Calculated properties

With r2SCAN, we obtain for F added to a threefold-coordinated C atom (bonded to three Si) near the interface of SiO2 with the polar surfaces of 4H-SiC (model 3) (0.9 Å into the 4H-SiC from interface 2, the C face, (000-1), of 4H-SiC against SiO2) (remark: one site in one model; the site was built around H, so may be tight; a lower structure may be missing; not checked against measurements) a F trapping energy relative to the F interstitial 7.1 Å into 4H-SiC (positive = bound), E_F = E_V of 4H-SiC of 3.75 eV, a ΔE_b (positive if bound) with respect to F_i 7.1 Å deep in the 4H-SiC, E_F at midgap(4H-SiC) of 3.55 eV and an E_b (positive = bound) vs. F_i at 7.1 Å depth in 4H-SiC, E_F = E_CBM of 4H-SiC of 1.22 eV.
Calculations on the gas-phase dissociative ionization e⁻ + NbO(OH)(OiPr)2 → NbO(OH)(OiPr)⁺ + OiPr + 2 e⁻ with B2GP-PLYP-D3(BJ)//ωB97X-D3(BJ) (remark: not checked against measurements) yield a thermodynamic threshold energy at 0 K of 11.94 eV.
With r2SCAN, we obtain for In replacing La in rhombohedral LaAlO3 [No. 167] (remark: this charge state isn't settled) an indium Bader net charge at a total defect charge of +2 of 1.97 e.
Calculations on an O atom (bonded to 4 In; 3.78 Å from the defect) at interstitial H (charge -1; as a hydroxyl; nearest metals In at 2.3 Å, In at 2.6 Å, In at 2.7 Å, In at 2.9 Å and In at 3.0 Å) in amorphous In2O3 with r2SCAN (remark: not checked against measurements; a learned potential made the glass; metals trap two of the electrons, and in HSE06 such forms are almost never as stable as charge +1; includes a lasting rearrangement of the glass; without the cell's charged background, about 0.2 eV higher per unit of positive charge; with the core hole its sign may differ) yield an initial-state O 1s core-level binding energy shift relative to the O average in the defect-free film of 0.24 eV and a defect-induced initial-state shift in the O 1s binding energy of the same atom of 0.05 eV.
Calculations on the reaction Ni(CH2CHCH2)2* → Ni(CH2CHCH2)* + CH2CHCH2* on Ni-terminated δ-Ni2Si(100) (axes b < a < c) precovered with 2.9 N(CH3)2 per nm² (1.05 nm² cell) with r2SCAN+rVV10//rev-vdW-DF2 (remark: the same calculation in rev-vdW-DF2 missed its lab check on clean surfaces' barriers; the layer rearranges into a higher form than its reference, and a lower one may exist; the clean surface was searched harder than the layer; DFT didn't follow the whole path; it binds differently on the clean surface) yield a difference in gas-referenced transition-state energy between the covered and clean surfaces (covered − clean) of 1.53 eV.
With transition-state theory on PBEsol with r2SCAN+rVV10's prefactor, we obtain for a single In adatom at a close-packed step of W(110) (remark: the same calculation in r2SCAN+rVV10 missed its lab check on barriers) a terrace hopping rate per path at 25 °C of 8e+07 s⁻¹, a terrace hopping rate per path at 100 °C of 6.3e+08 s⁻¹, a terrace hopping rate per path at 250 °C of 6.7e+09 s⁻¹ and a terrace hopping rate per path at 400 °C of 2.5e+10 s⁻¹.
Calculations on the recoil ejection of F from the surface of (100) surface of MgO, initially bare, where 0.7 O per nm² are each replaced by 2 F (kick along the outward normal to the F atom, which has 2 F-Mg bonds to the surface and is outermost, 1.41 nm² cell at 0 K) with r2SCAN+rVV10 on r2SCAN geometries (remark: not checked against measurements) yield an energy cost of removing a neutral fluorine atom with all atomic positions fixed of 6.93 eV.
With rev-vdW-DF2, we obtain for the band of the Si-H stretch of SiH bonded to three Si (the higher in wavenumber of 2 such; 3 modes per cell) at the reacting site after the step GaCl3(g) → GaCl2* + Cl* (at two bonded surface atoms (bare Si and bare Si)) on otherwise hydrogen-covered silicon (110) face (1.3 nm² cell) (remark: the product may have lower forms) a mean bond distance of the stretching bonds of 1.502 Å.
Calculations on Pd diffusion in bulk Ru with PBEsol (remark: the same calculation in r2SCAN missed its lab check) yield a migration energy of the substitutional palladium–ruthenium vacancy complex of 2.46 eV.
Calculations on decomposition of adsorbed Ir(CH2CHCH2)3 to adsorbed Ir(CH2CHCH2)2 and adsorbed CH2CHCH2 on Ir(211) with 7.7 preadsorbed O atoms per nm² (1.82 nm² cell) with r2SCAN+rVV10//rev-vdW-DF2 (remark: the same calculation in rev-vdW-DF2 missed its lab check on clean surfaces' barriers; it binds differently on the clean surface) yield a difference in gas-referenced transition-state energy between the covered and clean surfaces (covered − clean) of 3.90 eV.
Calculations on the reaction La* + Cl* + H(Me2amd)(g) → La(Me2amd)* + HCl(g) (Me2amd = N,N'-dimethylacetamidinate) at a top La atom (originally bonded to 8 Cl) on LaCl3(10-10) (1.96 nm² cell) with RPBE//r2SCAN+rVV10 (remark: not checked against measurements) yield a ligand uptake energy (negative = exothermic) of 1.12 eV.
With PBEsol, we obtain for the band of the bend of OH bonded to Ga and In (the lower in wavenumber of 2 such; one mode per cell) at the reacting site before the step O-GaMe2* + H2O → O-GaMe(OH)* + CH4 (earlier: GaMe3 binds at O-H and loses Me as CH4) on amorphous InGaZnO4 with a surface OH density of 6.9 nm⁻² (1.2 nm² cell) (remark: not checked against measurements; one small patch, and a learned potential made the glass; noisy force constants; rough, from few k-points) an absolute IR intensity A per cell (E ∥ surface, both directions summed) of 49 km/mol.